First-principles data

With ωB97M-V//ωB97X-D3(BJ), we obtain for an intermediate of the gas-phase ligand exchange Ir(acac)(CO)2 + BCl3 → IrCl(CO)2 + BCl2OC(CH3)(CHC(CH3)(O)) (singlet, with both the old and the new bonds; acac: acetylacetonate) (remark: not checked against measurements) an enthalpy relative to the separated reactants at 298 K of -23.5 kJ/mol.

With rev-vdW-DF2, we obtain for the dissociation of adsorbed IrF into adsorbed Ir and F on Ir(211) with 11.0 preadsorbed O atoms per nm² (A = 1.09 nm²) (remark: the barrier may be too high, as the path starts above the reactants' lowest state; the layer rearranges into a higher form than its reference, and a lower one may exist; the search may have missed a lower arrangement of the layer) a transition-state Ir–F bond length for the bond being broken of 2.91 angstrom, a magnitude of the TS imaginary frequency with the slab atoms held fixed of 79 1/cm, a net Bader charge of the adsorbate at the transition state of 0.24 e and a zero-point energy contribution to the forward activation barrier of 0.00 eV.

Calculations on F on O's site in amorphous InGaZnO4 (cooled at 3 K/ps) (at an O site originally bonded to Ga at 1.85 Å, Zn at 2.03 Å, Zn at 2.07 Å, Zn at 2.09 Å, Fermi level at the conduction band minimum, against ½F2 and ½O2) with DD-PBE0 (remark: a learned potential made the glass; not checked against measurements; one site in one model) yield a formation energy in charge state +1 of -0.36 eV and a formation energy in charge state -1 of 0.50 eV.

With transition-state theory on r²SCAN+rVV10, we obtain for dimethylbis(methylcyclopentadienyl)hafnium adsorbed on a-Al₂O₃ with a surface OH coverage of 7.2 per nm² (supercell area of 2.22 nm²) (remark: not checked against measurements; includes a surface proton's move; one patch of a glass that a learned potential made; the slab has a lower form) an Arrhenius activation energy for molecular desorption (250 °C) of 0.94 eV, a log10 of the pre-exponential factor for molecular desorption in s⁻¹ at 250 °C of 18.0, a log10 k_des (k_des in s⁻¹) for desorption of the intact molecule at 150 °C of 6.7, a log10 k_des (k_des in s⁻¹) for desorption of the intact molecule at 250 °C of 8.9, a log10 k_des (k_des in s⁻¹) for desorption of the intact molecule at 350 °C of 10.3 and a log10 k_des (k_des in s⁻¹) for desorption of the intact molecule at 450 °C of 11.4.

Calculations on the first transition state in the aqueous cleavage of the Si-O bond of Si(OSiH3)F2-OSiH3 (a cluster model of SiO2) by HF with acetic acid (3 further explicit waters, etchant at 1 mol/L, its parts already together, associative path; at this point: Si-F forms) with B3LYP-D4/C-PCM yield an internuclear distance of the scissile Si–O bond to the leaving group of 1.615 angstrom, an absolute value of the imaginary frequency of 148 1/cm, an incipient Si–F bond length of 2.189 angstrom and an attack angle relative to the bond to the leaving group of 83 degrees.

With PBEsol on HSE06 geometries, we obtain for an In substitutional paired with a Si interstitial (In(Si)–Siᵢ) in diamond cubic Si in Fd3̄m, cubic (charge 0, spin 1/2, about Cs symmetry, nucleus: Si with 4 Si at 2.35 to 2.40 Å, 2.73 Å from the atom with the most spin) (remark: probably depends on the cell's size) an atomic spin population (Voronoi partitioning) of 0.026 electrons.

Calculations on one Cs atom on free-standing monolayer 1H-WS2 with two neighbouring empty S columns (where it lands, in a periodic sheet of 77 atoms) with HSE06+rVV10 on r²SCAN+rVV10 geometries yield an ε_HOMO relative to E_vac on the atom's side of -4.70 eV and a lowest unoccupied level relative to vacuum on the atom side of -3.77 eV.

Calculations on the reaction H2O(g) → O(surface) + H2(g) on initially bare Pt(111), after adsorbing 1.2 O per nm² (0.80 nm² cell) with RPBE//r²SCAN+rVV10 (remark: r2SCAN+rVV10 missed its lab check; r2SCAN+rVV10's magnetism here may be an artefact) yield a mean ΔE_rxn from zero up to this coverage of 1.55 eV.